Computed values

## rhodium aluminide (P4/mmm, tetragonal)
AM05 results
(ρλ)_ab: 16.90 10⁻¹⁶ Ω m²
product of resistivity and electron mean free path along the c direction: 16.46 10⁻¹⁶ Ω m²

## silicon phosphide (I4mm, tetragonal)
r²SCAN results
(ρλ)_ab: 7.711 10⁻¹⁶ Ω m²
product of resistivity and electron mean free path along the c direction: 60.88 10⁻¹⁶ Ω m²

## RuPtNiAl3 (P4mm, tetragonal)
GGA-PBEsol results
(ρλ)_ab: 10.01 10⁻¹⁶ Ω m²
product of resistivity and electron mean free path along the c direction: 32.22 10⁻¹⁶ Ω m²
VRH Poisson's ratio: 0.302
longitudinal sound speed in the polycrystalline material: 5.863 km/s
transverse acoustic velocity vT in polycrystalline form: 3.122 km/s
Debye characteristic temperature from elastic data: 440.9 K

## Hf2Ru (I4/mmm)
GGA-PBEsol results
(ρλ)_ab: 7.997 10⁻¹⁶ Ω m²
product of resistivity and electron mean free path along the c direction: 19.96 10⁻¹⁶ Ω m²

## AgZn2Al (I-4m2)
r²SCAN results
(ρλ)_ab: 7.329 10⁻¹⁶ Ω m²
product of resistivity and electron mean free path along the c direction: 9.406 10⁻¹⁶ Ω m²

## PdCu3 (I4/mmm, tetragonal)
N12 results
(ρλ)_ab: 9.345 10⁻¹⁶ Ω m²
product of resistivity and electron mean free path along the c direction: 7.894 10⁻¹⁶ Ω m²

## TiAgZnGa (P4mm, tetragonal)
r²SCAN results
(ρλ)_ab: 13.99 10⁻¹⁶ Ω m²
product of resistivity and electron mean free path along the c direction: 15.04 10⁻¹⁶ Ω m²

## TaNbN (P-3m1)
GGA-PBEsol results
(ρλ)_ab: 10.90 10⁻¹⁶ Ω m²
product of resistivity and electron mean free path along the c direction: 10.36 10⁻¹⁶ Ω m²
VRH Poisson's ratio: 0.295
longitudinal sound speed in the polycrystalline material: 6.059 km/s
transverse acoustic velocity vT in polycrystalline form: 3.266 km/s
Debye characteristic temperature from elastic data: 457.9 K

## BaPtGa2 (R-3m, rhombohedral)
r²SCAN results
(ρλ)_ab: 9.601 10⁻¹⁶ Ω m²
product of resistivity and electron mean free path along the c direction: 27.53 10⁻¹⁶ Ω m²

## YScSn (P4/nmm, tetragonal)
GGA-PBEsol results
(ρλ)_ab: 22.06 10⁻¹⁶ Ω m²
product of resistivity and electron mean free path along the c direction: 27.71 10⁻¹⁶ Ω m²
VRH Poisson's ratio: 0.261
longitudinal sound speed in the polycrystalline material: 4.729 km/s
transverse acoustic velocity vT in polycrystalline form: 2.688 km/s
Debye characteristic temperature from elastic data: 302.0 K

## HfTaNbC3 (I4mm, tetragonal)
GGA-PBEsol results
(ρλ)_ab: 9.589 10⁻¹⁶ Ω m²
product of resistivity and electron mean free path along the c direction: 8.610 10⁻¹⁶ Ω m²
VRH Poisson's ratio: 0.211
longitudinal sound speed in the polycrystalline material: 7.063 km/s
transverse acoustic velocity vT in polycrystalline form: 4.276 km/s
Debye characteristic temperature from elastic data: 626.2 K

## CaPd2PSb (I4mm, tetragonal)
GGA-PBEsol results
(ρλ)_ab: 17.34 10⁻¹⁶ Ω m²
product of resistivity and electron mean free path along the c direction: 11.86 10⁻¹⁶ Ω m²
VRH Poisson's ratio: 0.364
longitudinal sound speed in the polycrystalline material: 4.441 km/s
transverse acoustic velocity vT in polycrystalline form: 2.054 km/s
Debye characteristic temperature from elastic data: 257.3 K

## CaNi2GaSi (I4mm)
GGA-PBEsol results
(ρλ)_ab: 8.451 10⁻¹⁶ Ω m²
product of resistivity and electron mean free path along the c direction: 13.26 10⁻¹⁶ Ω m²
VRH Poisson's ratio: 0.318
longitudinal sound speed in the polycrystalline material: 5.313 km/s
transverse acoustic velocity vT in polycrystalline form: 2.747 km/s
Debye characteristic temperature from elastic data: 366.3 K

## TiNi2Cu (I-4m2, tetragonal)
GGA-PBEsol results
(ρλ)_ab: 12.06 10⁻¹⁶ Ω m²
VRH Poisson's ratio: 0.310
longitudinal sound speed in the polycrystalline material: 6.175 km/s
transverse acoustic velocity vT in polycrystalline form: 3.240 km/s
Debye characteristic temperature from elastic data: 476.5 K

## HfTaV2Ge2 (P4mm, tetragonal)
GGA-PBEsol results
(ρλ)_ab: 14.41 10⁻¹⁶ Ω m²
product of resistivity and electron mean free path along the c direction: 23.36 10⁻¹⁶ Ω m²
VRH Poisson's ratio: 0.347

## Ti3Zr (P-6m2), on the lattice of Sc3Zr
r²SCAN results
(ρλ)_ab: 14.68 10⁻¹⁶ Ω m²
product of resistivity and electron mean free path along the c direction: 24.97 10⁻¹⁶ Ω m²